CaLa2ThN4 in I4/mmm, #139 by PBEsol (remark: without LO-TO splitting) → ω_max(Γ) 428 1/cm
PdCu3Ga3 in P6_3/m, #176 by PET-OMAD-S (machine-learned potential) (remark: without LO-TO splitting) → ω_max(Γ) 235 1/cm
CsSbF4 (cesium tetrafluoroantimonate(III)) in C2, #5 by PBEsol (remark: without LO-TO splitting) → ω_max(Γ) 490 1/cm
TiNbSi4 in F222, #22 by PET-OMAD-S (machine-learned potential) (remark: without LO-TO splitting) → ω_max(Γ) 410 1/cm
Cs2KIrF6 in Fm-3m by PET-MAD-S 1.6 (machine-learned potential) (remark: without LO-TO splitting) → ω_max(Γ) 544 1/cm
HfTa4C5 (tetratantalum hafnium pentacarbide) in I4/m, #87 by PET-OMat-S (machine-learned potential) (remark: without LO-TO splitting) → ω_max(Γ) 638 1/cm
ZrRuIn in Cmcm, #63 by PET-OMat-S (machine-learned potential) (remark: without LO-TO splitting) → ω_max(Γ) 190 1/cm
ordered MoSSe0.5Te0.5 in Pm, #6 by rVV10 (remark: without LO-TO splitting) → ω_max(Γ) 383 1/cm
Zr3FeAl3Si2 in P-62m, #189 by PET-OMat-S (machine-learned potential) (remark: without LO-TO splitting) → ω_max(Γ) 359 1/cm
Ti2Pd2GaSb in I-42d, #122 by PBEsol (remark: without LO-TO splitting) → ω_max(Γ) 268 1/cm
ordered Sn0.4Ge0.6Se0.2Te0.8 in Imm2, #44 by PBEsol (remark: without LO-TO splitting) → ω_max(Γ) 160 1/cm
ScFeSi in P4/nmm, #129 by r²SCAN (remark: without LO-TO splitting) → ω_max(Γ) 409 1/cm
LaPdGeN in P4/nmm by PET-MAD-S 1.6 (machine-learned potential) (remark: without LO-TO splitting) → ω_max(Γ) 645 1/cm
ZrTa8Nb2 in C2/m, #12 by PET-MAD-S 1.6 (machine-learned potential) (remark: without LO-TO splitting) → ω_max(Γ) 171 1/cm
CrRu5Si4 in P4/mmm, #123 by PET-OMat-S (machine-learned potential) (remark: not the ground state; without LO-TO splitting) → ω_max(Γ) 466 1/cm
NbCo2Al3 in P4/mmm, #123 by PBEsol (remark: without LO-TO splitting) → ω_max(Γ) 394 1/cm